{"formula": "Al3Cu7 (110) surface", "sg": "C2/m", "case": "film 14.3 angstroms in thickness", "xc": "r²SCAN", "remark": "doubtful: it includes the strain energy of another functional's geometry", "surface energy per unit area [J/m2]": 1.74}
{"formula": "AlPdSr2 (11-20) surface", "sg": "R3m", "case": "film 4.4 angstroms in thickness", "xc": "HSE03", "remark": "doubtful: it includes the strain energy of another functional's geometry", "surface energy per unit area [J/m2]": 0.57}
{"formula": "Cu7Ag2 (11-20) surface", "sg": "R-3", "case": "film 9.1 angstroms in thickness", "xc": "EAM (force field)", "surface energy per unit area [J/m2]": 1.19}
{"formula": "Ga2PAs", "sg": "P21/m", "case": "(010) surface, 17.6 Å film", "xc": "r²SCAN", "surface energy per unit area [J/m2]": 0.85}
{"formula": "Al3Cu2Sr4 (110) surface", "sg": "C2/m", "case": "film 15.5 angstroms in thickness", "xc": "r2SCAN+SOC", "remark": "doubtful: it includes the strain energy of another functional's geometry", "surface energy per unit area [J/m2]": 0.73}
{"formula": "CaGa3Al", "sg": "I4mm", "case": "(100) surface, 6.5 Å film", "xc": "LDA+SOC", "remark": "doubtful: it includes the strain energy of another functional's geometry", "surface energy per unit area [J/m2]": 0.92}
{"formula": "alpha-TeO2 (101) surface", "case": "film 12.2 angstroms in thickness", "xc": "SevenNet-l3i5 (machine-learned potential)", "surface energy per unit area [J/m2]": 0.27}
{"formula": "Ni3Co8Fe (10-10) surface", "sg": "P-31m", "case": "film 11.1 angstroms in thickness", "xc": "PET-OMat-S (machine-learned potential)", "surface energy per unit area [J/m2]": 2.51}
{"formula": "YSc2Pd4Zn", "sg": "R-3m", "case": "(11-20) surface, 9.1 Å film", "xc": "r²SCAN", "surface energy per unit area [J/m2]": 1.22}
{"formula": "PtAgO2", "sg": "C2/m", "case": "(010) surface, 7.7 Å film", "xc": "HISS", "remark": "doubtful: it includes the strain energy of another functional's geometry", "surface energy per unit area [J/m2]": 2.42}
{"formula": "Fe4Co3", "sg": "R-3m", "case": "(0001) surface, 17.0 Å film", "xc": "PET-OMat-S (machine-learned potential)", "surface energy per unit area [J/m2]": 2.50}
{"formula": "AgPdSrAs2 (100) surface", "sg": "P4/nmm", "case": "film 4.4 angstroms in thickness", "xc": "r²SCAN", "surface energy per unit area [J/m2]": 0.76}
{"formula": "Ca3Sr7 (001) surface", "sg": "P-1", "case": "film 10.2 angstroms in thickness", "xc": "optB88-vdW", "remark": "doubtful: it includes the strain energy of another functional's geometry", "surface energy per unit area [J/m2]": 0.49}
{"formula": "Rh2W (010) surface", "sg": "Pnma", "case": "film 8.7 angstroms in thickness", "xc": "GGA-PBEsol", "surface energy per unit area [J/m2]": 2.94}
{"formula": "Ba2Nb2O7", "sg": "C2/m", "case": "(110) surface, 12.4 Å film", "xc": "GGA-PBEsol", "surface energy per unit area [J/m2]": 0.44}
{"formula": "CuAuSrGe2 (100) surface", "sg": "I-4m2", "case": "film 4.3 angstroms in thickness", "xc": "HSEsol", "remark": "doubtful: it includes the strain energy of another functional's geometry", "surface energy per unit area [J/m2]": 0.98}